First-principles data

At the DFT-PBEsol level, the Co-Ag-Cu compound Co2AgCu3 [P4/mmm] (lattice fixed to that of Pt2AgCu3) shows a net magnetic moment of 0.56 μB/atom.

At the DFT-PBEsol level, the Cr-Fe-Co compound Cr2Fe3Co2 [Cm] shows a density of 8.616 g/cm³, a mean distance to the nearest neighbour of 2.365 Å, a lattice constant a of 16.44 Å, a lattice constant b of 3.810 Å, a lattice constant c of 2.407 Å and a β of the conventional cell of 95.06 °.

At the DFT-r2SCAN level, Sc5Pt4Sn [P4/mmm] (+2.4% uniaxial strain along [100]) shows a density of states within about 0.2 eV of the Fermi level of 0.581 states/eV per atom.

According to DFT-PBEsol, the Ca-Au-Ni compound CaAu3Ni2 [P6/mmm] has a formation energy of -0.25 eV/atom.

At the MACE-MPA-0 (machine-learned potential) level, the calcium hafnium tin oxide Ca3HfSnO7 [I4mm] (remark: without LO-TO splitting) shows a highest zone-center phonon frequency of 764 cm-1.

At the DFT-HSE06 level, the gadolinium platinum germanide GdPt3Ge [P4mm] shows a net magnetic moment of 1.44 μB/atom.

According to DFT-r2SCAN, the Ca-Pb-Al compound Ca5Pb4Al [P4/mmm] (under an applied pressure of 1 GPa) (remark: doubtful: the k-mesh, or the interpolation on it, may be too coarse) has a lattice constant a of 3.698 Å and a lattice constant c of 20.62 Å.

According to DFT-r2SCAN, the Ta-Co compound Ta3Co5 [Cmmm] (-1.2% strain applied along the [010] axis) has a longest distance from Co to its first shell of neighbours of 2.738 Å and a mean transverse strain of 0.409 %.